First-principles data

Li-doped rocksalt ZnO with 4.17% cation substitution and charge-compensating vacancies on 2.08% of the oxygen sites, stress-free, Zn₄₆Li₂O₄₇ SQS supercell, one configuration
functional: LDA
remark: not checked against measurements
a-axis lattice parameter: 4.207 Å

layered hexagonal AlN alloyed with Li and Ta (4.17% and 4.17% of the cation sublattice, respectively), flat layers imposed, stress-free, Al₄₄Li₂Ta₂N₄₈ SQS supercell, one configuration
functional: LDA
remark: not checked against measurements
a-axis lattice parameter: 3.293 Å
lattice parameter c: 4.130 Å

Ba-doped polar orthorhombic Hf₀.₅Zr₀.₅O₂ (Pca2₁) with Ba on 6.25% of cation sites and charge-compensating vacancies on 3.12% of O sites, (111) film, equibiaxial strain 0%, one SQS realization, cell contents Hf₁₅Zr₁₅Ba₂O₆₂
functional: r²SCAN
remark: not checked against measurements
a-axis lattice parameter: 5.312 Å
b-axis lattice constant: 5.051 Å
lattice parameter c: 5.137 Å

(Dy, H) co-doped rutile TiO₂ (1 Ti-site Dy and 1 interstitial H in 16 f.u.), most stable configuration found, cell and ions fully relaxed, P1 symmetry, ideal rutile axes (a ≤ b)
functional: LDA
remark: not checked against measurements; the rutile cell can't hold a distortion that may lower it
cell length a: 4.532 Å
b-axis length: 4.629 Å
c: 2.961 Å
volume per formula unit: 31.05 Å3
largest deviation of α, β or γ from 90°: 0.8 degrees

cubic beryllium telluride (F4̄3m, No. 216)
functional: r²SCAN
a-axis length: 5.663 Å
observed: a = 5.627 Å (B3)

cubic vanadium nitride (Fm3̄m, No. 225)
functional: RPBE
remark: in r2SCAN the structure is unstable, or nearly so, even before it's strained
a-axis length: 4.141 Å
observed: a = 4.14 Å (cF8)

AlN:Y (8.33 cat%), layered hexagonal structure with the layers fixed flat, Al₄₄Y₄N₄₈ SQS supercell, one configuration, coherent with wurtzite (0001) at -3% biaxial strain
functional: GGA-PBEsol
remark: not checked against measurements
a-axis lattice parameter: 3.079 Å
lattice parameter c: 5.562 Å

(Ga, Li) co-doped rutile TiO₂ (1 Ti-site Ga and 1 interstitial Li in 16 f.u.), lowest-energy config. found, stress = 0, SG Cm, ideal rutile axes, a ≤ b
functional: LDA
remark: not checked against measurements; the rutile cell can't hold a distortion that may lower it
cell length a: 4.541 Å
b-axis length: 4.607 Å
c: 2.916 Å
volume per formula unit: 30.50 Å3
largest deviation of α, β or γ from 90°: 0.3 degrees

layered hexagonal GaN alloyed with Ca and Ti (8.33% and 8.33% of the cation sublattice, respectively), flat layers imposed, Ga₄₀Ca₄Ti₄N₄₈ SQS supercell, one configuration, coherent with wurtzite (0001) at +2% biaxial strain
functional: GGA-PBEsol
remark: not checked against measurements
a-axis lattice parameter: 3.307 Å
lattice parameter c: 4.779 Å

Be/Ti co-doped zinc-blende AlN (16.7% Be and 16.7% Ti, as fractions of cation sites), stress-free, Al₃₂Be₈Ti₈N₄₈ SQS supercell, one configuration
functional: r2SCAN+rVV10
remark: not checked against measurements
a-axis lattice parameter: 4.347 Å

layered hexagonal GaN alloyed with Mg and Ti (8.33% and 8.33% of the cation sublattice, respectively), flat layers imposed, Ga₄₀Mg₄Ti₄N₄₈ SQS supercell, one configuration, coherent with wurtzite (0001) at +2% biaxial strain
functional: GGA-PBEsol
remark: not checked against measurements
a-axis lattice parameter: 3.273 Å
lattice parameter c: 4.763 Å

sphalerite-type ZnS with Ca occupying 4.17% of the cation sublattice, stress-free, Zn₄₆Ca₂S₄₈ SQS supercell, one configuration
functional: r2SCAN+rVV10
remark: not checked against measurements
a-axis lattice parameter: 5.404 Å

layered hexagonal ZnO alloyed with Li and Sc (4.17% and 4.17% of the cation sublattice, respectively), flat layers imposed, stress-free, Zn₄₄Li₂Sc₂O₄₈ SQS supercell, one configuration
functional: r2SCAN+rVV10
remark: not checked against measurements
a-axis lattice parameter: 3.418 Å
lattice parameter c: 4.442 Å

layered hexagonal AlN alloyed with Li and Si (4.17% and 8.33% of the cation sublattice, respectively), flat layers imposed, stress-free, Al₄₂Si₄Li₂N₄₈ SQS supercell, one configuration
functional: GGA-PBEsol
remark: not checked against measurements
a-axis lattice parameter: 3.294 Å
lattice parameter c: 4.126 Å

perovskite BaTiO3 with 1 K for Ba and 1 Ta for Ti in 8 formula units, one quasi-random cell, stress-free, space group Cm, pseudocubic axes a ≤ b ≤ c
functional: GGA-PBEsol
remark: not checked against measurements
cell length a: 3.993 Å
b-axis length: 3.993 Å
c: 3.996 Å
volume per formula unit: 63.71 Å3
average bond angle at the anions bridging octahedra: 172.9 degrees
largest deviation of α, β or γ from 90°: 0.1 degrees

tetragonal molybdenum monoboride (I4₁/amd, No. 141)
functional: r²SCAN
a-axis length: 3.1157 Å
c: 16.9592 Å
observed: a = 3.103, c = 16.95 Å (B_g (MoB type))

rock salt-type AlN:In,Lu (4.17% In, 4.17% Lu, relative to all cations), stress-free, Al₄₄In₂Lu₂N₄₈ SQS supercell, one configuration
functional: r2SCAN+rVV10
remark: not checked against measurements
a-axis lattice parameter: 4.106 Å

rock salt-type AlN:Li,Hf (4.17% Li, 8.33% Hf, relative to all cations), stress-free, Al₄₂Hf₄Li₂N₄₈ SQS supercell, one configuration
functional: r2SCAN+rVV10
remark: not checked against measurements
a-axis lattice parameter: 4.105 Å